[r2SCAN-D4//rev-vdW-DF2] gaseous ZrC20H40O5 in the saturated vapor over solid Zr2(thd)2(OiPr)6, molecular crystal, space group P-1, 1 formula unit per primitive cell, an ordered model of a disordered crystal (remark: the same calculation in rev-vdW-DF2 missed its lab check on differences between like compounds; melting and decomposition are ignored; this method overstates metal-organics' vapor pressures, on average over tenfold; a very soft mode may overstate the entropy and pressure): vapor mole fraction yi at P_sat = 1 Torr = 0.28
[PBE0-D4//rev-vdW-DF2] gaseous BiF5 in the saturated vapor over solid BiF5, chain structure, space group I4/m, 1 formula unit per primitive cell (remark: the same calculation in rev-vdW-DF2 missed its lab check on differences between like compounds; melting and decomposition are ignored; the crystal's bond lengths may be wrong, to judge by measurements): vapor mole fraction yi at P_sat = 1 Torr = 0.42
[r2SCAN+rVV10//rev-vdW-DF2] gaseous Hg2I4 in the saturated vapor over solid HgI2, layered structure, space group P42/nmc, 2 formula units per primitive cell (remark: the same calculation in rev-vdW-DF2 missed its lab check on differences between like compounds; melting and decomposition are ignored; the volume may be wrong, to judge by measurements): vapor mole fraction yi at P_sat = 1 Torr = 9.3e-05